With PBEsol+DMFT, we obtain for ordered W₀.₇₅Mo₀.₂₅ (Pm3̄n) a largest lasting moment of a d shell in the paramagnet of 0.019 μB, a largest instantaneous moment of a d shell of 1.744 μB and a mass enhancement of the quasiparticles of 1.027.